Calculated properties

We ran r²SCAN on an O atom (bonded to 3 Ga; to 2 Ga and 1 Zn without the defect; 1.69 Å from the defect) at an O vacancy (charge +2; the missing O was bonded to 2 Ga and 1 Zn; nearest metals Ga at 1.9 Å, Ga at 2.0 Å, Zn at 2.0 Å, Zn at 3.2 Å and Ga at 3.3 Å) in amorphous Ga-Zn oxide (Ga:Zn = 2:1) (remark: such values missed their lab check; a learned potential made the glass; includes a lasting rearrangement of the glass) and found that its C_Q(¹⁷O) is 4.61 MHz and its quadrupolar asymmetry parameter η_Q is 0.30.
When an O atom (bonded to 3 In and 2 Zn; to 3 In and 1 Zn without the defect; 3.70 Å from the defect) at an O vacancy holding one H (charge -1; as H on metal; the missing O was bonded to 2 In and 1 Ga; nearest metals In at 2.0 Å, Ga at 2.2 Å, In at 2.3 Å, In at 3.4 Å and Ga at 3.6 Å) in a-In–Ga–Zn–O with cation ratio In:Ga:Zn = 3:1:1 is calculated with LAK on r2SCAN geometries (remark: such values missed their lab check; a learned potential made the glass; metals trap two of the electrons, and in HSE06 such forms are almost never as stable as charge +1), the C_Q(¹⁷O) is -2.24 MHz.
We ran LAK on r2SCAN geometries on an O atom (bonded to 2 In, 1 Ga and 1 Zn; 2.60 Å from the defect) at an O vacancy with one H 5.5 Å away (charge +1; as H on metal; the missing O was bonded to 1 In and 2 Ga; the metals nearest to the vacant site are Ga at 1.8 Å, Ga at 2.1 Å, In at 2.3 Å, Ga at 2.8 Å and Ga at 3.3 Å) in amorphous In-Ga-Zn oxide (In:Ga:Zn = 2:3:1) (remark: such values missed their lab check; a learned potential made the glass) and found that its C_Q(¹⁷O) is 2.57 MHz.
When an O atom (bonded to 1 In and 2 Ga at 1.84 to 2.14 Å) in a-InGaO (In:Ga = 1:2) (defect-free, quenched sample 3) is calculated with r2SCAN with semicore states (remark: such values missed their lab check; a learned potential made the glass), the C_Q(¹⁷O) is 5.67 MHz.
When an O atom (bonded to 1 In, 1 Ga and 2 Zn; 3.26 Å from the defect) at an O vacancy holding two H (charge 0; as two H on metals; the missing O was bonded to 2 In, 1 Ga and 1 Zn; nearest metals Zn at 1.7 Å, Ga at 2.0 Å, In at 2.8 Å, In at 2.8 Å and In at 3.2 Å) in a-In–Ga–Zn–O with cation ratio In:Ga:Zn = 3:2:1 is calculated with HSE06 on r2SCAN geometries (remark: such values missed their lab check; a learned potential made the glass; includes a lasting rearrangement of the glass), the C_Q(¹⁷O) is 2.28 MHz.
We ran HSE06 on r2SCAN geometries on an O atom (bonded to 1 In and 2 Ga; 1.59 Å from the defect) at an O vacancy (charge +2; the missing O was bonded to 3 Ga; nearest metals Ga at 1.8 Å, Ga at 2.3 Å, Ga at 2.4 Å, Ga at 2.5 Å and In at 3.5 Å) in amorphous In-Ga oxide (In:Ga = 1:5) (remark: such values missed their lab check; a learned potential made the glass) and found that its C_Q(¹⁷O) is 4.77 MHz.
When an O atom (bonded to 4 Zn; 3.00 Å from the defect) at interstitial H (charge +1; as a hydroxyl; nearest metals Zn at 2.2 Å, Zn at 2.3 Å, Zn at 2.5 Å, Zn at 2.7 Å and Zn at 2.7 Å) in amorphous In-Zn oxide (In:Zn = 1:3) is calculated with LAK on r2SCAN geometries (remark: such values missed their lab check; a learned potential made the glass), the C_Q(¹⁷O) is -1.21 MHz.
We ran LAK on r2SCAN geometries on an O atom (bonded to 2 Ga and 2 Zn; 3.95 Å from the defect) at an O vacancy holding one H (charge -1; as H on metal; the missing O was bonded to 1 In, 1 Ga and 1 Zn; nearest metals Ga at 1.6 Å, In at 1.9 Å, Zn at 1.9 Å, Ga at 3.2 Å and In at 3.5 Å) in a-InGaZnO4 (cooling rate 3 K/ps) (remark: such values missed their lab check; a learned potential made the glass; metals trap two of the electrons, and in HSE06 such forms are almost never as stable as charge +1; includes a lasting rearrangement of the glass) and found that its C_Q(¹⁷O) is 1.54 MHz.
When an O atom (of a hydroxyl; neighbours Zn at 2.08 Å (which has 5 O), In at 2.10 Å (5 O), Zn at 2.22 Å (4 O); H at 1.016 Å; 1.02 Å from the defect) at interstitial H (charge -1; as a hydroxyl; nearest metals Zn at 2.2 Å, In at 2.4 Å, Zn at 2.4 Å, Zn at 2.7 Å and Zn at 3.0 Å) in a-In–Ga–Zn–O with cation ratio In:Ga:Zn = 1:1:2 is calculated with r²SCAN (remark: such values missed their lab check; a learned potential made the glass; it may ionize in a larger cell; metals trap two of the electrons, and in HSE06 such forms are almost never as stable as charge +1), the C_Q(¹⁷O) is 5.20 MHz and the quadrupolar asymmetry parameter η_Q is 0.55.
We ran HSE06 on r2SCAN geometries on an O atom (neighbours In at 2.17 Å (which has 6 O), In at 2.18 Å (4 O), In at 2.21 Å (6 O), In at 2.25 Å (5 O); 2.41 Å from the defect) at an O vacancy (charge 0; the missing O was bonded to 4 In; nearest metals In at 1.9 Å, In at 1.9 Å, In at 2.3 Å, In at 2.4 Å and In at 3.8 Å) in a-InZnO (In:Zn = 5:1) (remark: such values missed their lab check; a learned potential made the glass; it may ionize in a larger cell) and found that its C_Q(¹⁷O) is 1.78 MHz and its quadrupolar asymmetry parameter η_Q is 0.58.
When an O atom (bonded to 2 In and 1 Zn; 2.78 Å from the defect) at an O vacancy holding two H (charge 0; as one H on metal and a hydroxyl; the missing O was bonded to 2 In and 1 Ga; nearest metals Ga at 1.9 Å, In at 2.3 Å, In at 2.5 Å, Zn at 3.2 Å and Zn at 3.8 Å) in amorphous In-Ga-Zn oxide (In:Ga:Zn = 5:1:6) is calculated with r²SCAN (remark: such values missed their lab check; a learned potential made the glass; it may ionize in a larger cell), the C_Q(¹⁷O) is 6.35 MHz and the quadrupolar asymmetry parameter η_Q is 0.58.
We ran LAK on r2SCAN geometries on an O atom (bonded to 3 In and 1 Ga; 3.93 Å from the defect) at interstitial H (charge -1; as a hydroxyl; nearest metals Zn at 2.6 Å, Zn at 2.7 Å, In at 2.7 Å, Ga at 3.0 Å and Zn at 3.2 Å) in a-In–Ga–Zn–O with cation ratio In:Ga:Zn = 2:1:2 (remark: such values missed their lab check; a learned potential made the glass; it may ionize in a larger cell; metals trap two of the electrons, and in HSE06 such forms are almost never as stable as charge +1; includes a lasting rearrangement of the glass) and found that its C_Q(¹⁷O) is 3.13 MHz.
We ran r²SCAN on an O atom (neighbours Ga at 1.80 Å (which has 4 O), Ga at 1.84 Å (4 O), Ga at 2.10 Å (5 O); 2.5 Å from the defect) at an O vacancy (charge 0; the missing O was bonded to 4 Ga; nearest metals Ga at 1.2 Å, Ga at 1.7 Å, Ga at 2.2 Å, Ga at 2.5 Å and Ga at 3.5 Å) in Ga2O3 (amorphous) (remark: such values missed their lab check; a learned potential made the glass) and found that its C_Q(¹⁷O) is -5.75 MHz and its quadrupolar asymmetry parameter η_Q is 0.82.
When an O atom (bonded to 2 In and 1 Zn; to 3 In and 1 Zn without the defect; 3.34 Å from the defect) at interstitial H (charge -1; as a hydroxyl; nearest metals Zn at 2.4 Å, In at 2.6 Å, In at 2.7 Å, Zn at 2.8 Å and In at 2.9 Å) in a-InZnO (In:Zn = 2:1) is calculated with LAK on r2SCAN geometries (remark: such values missed their lab check; a learned potential made the glass; it may ionize in a larger cell; metals trap two of the electrons, and in HSE06 such forms are almost never as stable as charge +1; includes a lasting rearrangement of the glass), the C_Q(¹⁷O) is 3.00 MHz.
When an O atom (bonded to 2 In, 1 Ga and 1 Zn; 2.77 Å from the defect) at an O vacancy with one H 4.0 Å away (charge -1; as H on metal; the missing O was bonded to 2 In and 2 Zn; the metals nearest to the vacant site are In at 1.3 Å, In at 1.7 Å, In at 2.8 Å, Zn at 3.8 Å and Ga at 3.8 Å) in a-In–Ga–Zn–O with cation ratio In:Ga:Zn = 3:1:2 is calculated with HSE06 on r2SCAN geometries (remark: such values missed their lab check; a learned potential made the glass; metals trap two of the electrons, and in HSE06 such forms are almost never as stable as charge +1), the C_Q(¹⁷O) is 1.42 MHz.
When an O atom (of a hydroxyl; neighbours Ga at 1.92 Å (which has 4 O), Zn at 2.12 Å (4 O), Zn at 2.34 Å (5 O); H at 0.974 Å; 0.97 Å from the defect) at interstitial H (charge -1; as a hydroxyl; nearest metals Zn at 2.5 Å, Ga at 2.5 Å, Zn at 2.6 Å, Zn at 2.7 Å and Zn at 3.0 Å) in amorphous Ga-Zn oxide (Ga:Zn = 1:2) is calculated with r²SCAN (remark: such values missed their lab check; a learned potential made the glass; metals trap two of the electrons, and in HSE06 such forms are almost never as stable as charge +1; includes a lasting rearrangement of the glass), the C_Q(¹⁷O) is -6.26 MHz and the quadrupolar asymmetry parameter η_Q is 0.51.